## calcium bismuth oxide CaBi$_2$O$_4$ [Fdd2]
DFT-HSE06 results
electron band mass: 0.47 m_0